DFT results

Crystal  System  Functional  Remark  Result
thermal ALD of Ni2Si on Ni-terminated δ-Ni2Si(100) (axes b < a < c) from Ni(PF3)4, then SiH2Cl2  doses: 10 Pa for 2 s then 100 Pa for 10 s, with 5 s purges  a mean-field microkinetic model on rev-vdW-DF2 (worse than guessing on published processes)  this model missed its lab check; growth from the precursor alone may be false; some by-products' volatility is assumed; by-products leave only because the model's crowding weakens their binding; unlimited, CVD-like growth from an endless supply of gas, off the film's composition  net Ni growth per cycle (300 °C) 0.35 atoms/nm²; net Si growth per cycle (300 °C) 0.68 atoms/nm²; net Ni growth per cycle (400 °C) 0.47 atoms/nm²; net Si growth per cycle (400 °C) 0.93 atoms/nm²
thermal NiSi<sub>2</sub> ALD on Si-terminated NiSi<sub>2</sub>(111) with Ni(iPr2DAD)2 as the nickel source and SiH<sub>2</sub>I<sub>2</sub> as the subsequent co-reactant  doses: 10 Pa for 2 s then 100 Pa for 10 s, with 5 s purges, iPr-dad: 1,4-diisopropyl-1,4-diazabutadiene  a mean-field microkinetic model on r²SCAN+rVV10//rev-vdW-DF2 (worse than guessing on published processes)  this model missed its lab check; growth from the precursor alone may be false; the model has no sink for the precursor's carbon, so any that stays limits growth; some by-products' volatility is assumed; no growth of NiSi2, with solid C favoured; that may be false, as this functional puts deposition too far uphill  net Ni growth per cycle (400 °C) 0.15 atoms/nm²; net Si growth per cycle (400 °C) 0.29 atoms/nm²
thermal NiSi ALD (substrate: Ni/Si-terminated NiSi(111), sequence: Ni(CH2CHCH2)Cp/purge/Si<sub>3</sub>H<sub>8</sub>/purge)  doses: 10 Pa for 2 s then 100 Pa for 10 s, with 5 s purges  a mean-field microkinetic model on r²SCAN+rVV10//rev-vdW-DF2 (worse than guessing on published processes)  this model missed its lab check; the model has no sink for the precursor's carbon, so any that stays limits growth; no growth of NiSi, with solid C favoured; that may be false, as this functional puts deposition too far uphill; not yet steady  net Ni growth per cycle (100 °C) 0.0077 atoms/nm²; net Si growth per cycle (100 °C) 0.00 atoms/nm²; net Ni growth per cycle (200 °C) 0.015 atoms/nm²; net Si growth per cycle (200 °C) 0.030 atoms/nm²; net Ni growth per cycle (300 °C) 0.020 atoms/nm²; net Si growth per cycle (300 °C) 0.039 atoms/nm²